First-principles data

crystal; space group; system; theory; D(E) averaged from about 0.4 eV below to about 0.4 eV above EF [states/eV per atom]
YCuAl; #157; substitutional In on the Al site, 1 in 9; HSE06; 0.463